| formula | symmetry | method | elastic shear modulus [GPa] | Young's modulus of elasticity [GPa] |
|---|---|---|---|---|
| CsFe12Si16O48 | C2, no. 5 | r2SCAN+U+rVV10 | 31 | 78 |
| CrB-type MnB | - | r2SCAN meta-GGA | 197 | 470 |
| InGa3N4 | I-42m | r2SCAN meta-GGA | 93 | 239 |
| Hf6MnCo9Si2 | P-3m1 | r2SCAN meta-GGA | 90 | 232 |
| LiCdBi | F-43m, no. 216 | r2SCAN+D4 | 14 | 39 |
| MnFe3Al8 | C222, no. 21 | r2SCAN meta-GGA | 68.8 | 170 |
| MoPO4·H2O | C2/c, no. 15 | r2SCAN meta-GGA | 34 | 89 |
| NiTcO3 | R-3, no. 148 | r2SCAN+U | 60 | 163 |
| Y2Mn3Al | R-3m, no. 166 | r2SCAN meta-GGA | 49 | 117 |
| Cs2FeO4 | Pnma | r2SCAN+U | 12 | 32 |
| Ta5Re2Os8Al5 | I4/mmm, no. 139 | r2SCAN meta-GGA | 146 | 375 |
| TcMn2C | Pnma, no. 62 | DFT (PBEsol) | 96 | 262 |
| Sc3MnC4 | Immm | r2SCAN meta-GGA | 133 | 315 |
| AgMg2InS4 | Cm, no. 8 | r2SCAN meta-GGA | 17 | 47 |
| Ba4Mn2ScSbO10F | I41md, no. 109 | r2SCAN meta-GGA | 75 | 187 |
| ThSe2 | P-62m, no. 189 | r2SCAN meta-GGA | 35 | 94 |